Calculations on a S interstitial defect in cubic titanium carbide [Fm-3m] (S_C plus the kicked-out C atom, p_S2 = 1 bar, competing compounds not considered) with r²SCAN+rVV10 on rescaled r²SCAN geometries (remark: not checked against measurements; the lowest interstitial has a host atom off its site, which may take a high barrier to reach; in the undisturbed crystal it would dissolve less, bind to vacancies much more strongly and perhaps move faster) yield a base-10 logarithm of the solid solubility of sulfur at 100 °C in atoms per matrix atom of -36.3, a base-10 logarithm of the solid solubility of sulfur at 400 °C in atoms per matrix atom of -22.0 and a base-10 logarithm of the solid solubility of sulfur at 800 °C in atoms per matrix atom of -15.2.
Calculations on a S interstitial defect in orthorhombic molybdenum mononitride [Pnma] (S_N plus the kicked-out N atom, p_S2 = 1 bar, competing compounds not considered) with r2SCAN (remark: not checked against measurements; the defect's cell may have distorted, which slightly raises its energy; the small cell strains the interstitial, raising its energy) yield a base-10 logarithm of the solid solubility of sulfur at 100 °C in atoms per matrix atom of -52.2, a base-10 logarithm of the solid solubility of sulfur at 400 °C in atoms per matrix atom of -31.1 and a base-10 logarithm of the solid solubility of sulfur at 800 °C in atoms per matrix atom of -21.3.
With RPBE on rescaled r²SCAN geometries, we obtain for a S interstitial defect in tetragonal tantalum [P42/mnm] (in equilibrium with H2S and H2 at 1 bar each, compound phases excluded) (remark: not checked against measurements) a base-10 logarithm of the solid solubility of sulfur at 100 °C in atoms per matrix atom of -3.5, a base-10 logarithm of the solid solubility of sulfur at 400 °C in atoms per matrix atom of -3.4 and a base-10 logarithm of the solid solubility of sulfur at 800 °C in atoms per matrix atom of -3.3.